GAM gives Ag3Zn6Ga2BO12 (I222) (remark: doubtful: it includes the strain energy of another functional's geometry) an energy of mixing from AgZn2BO4 and AgZn2GaO4 in the I-42m structure of 10.89 meV/atom.